formula	symmetry	system	method	remark	Zr-91 spin-dipolar hyperfine constant A_dip (A∥ = A_iso + 2A_dip) [MHz]
baddeleyite (zirconium oxide)	-	Ga atom occupying a Zr lattice site neighboring a Hf atom occupying a Zr lattice site, charge 0, spin 1/2, about C1 symmetry, nucleus: Zr with 7 O at 2.05 to 2.29 Å, 2.29 Å from the atom with the most spin	r2SCAN on HSE06 geometries	a lower, rearranged state exists; the isotropic part lacks core polarization; in a test radical the isotropic part was over 25% off the all-electron value	0.59
HfZrO4	Pc	Sc on Hf's site next to a vacancy of O, polar orthorhombic phase, Hf and Zr in alternate (001) planes, charge +2, spin 1/2, on the O site with 2 Hf and 1 Zr at a mean 2.11 Å, about C1 symmetry, nucleus: Zr with 7 O at 2.09 to 2.22 Å, 2.17 Å from the atom with the most spin	hybrid DFT (HSE06)	the isotropic part lacks core polarization	0.56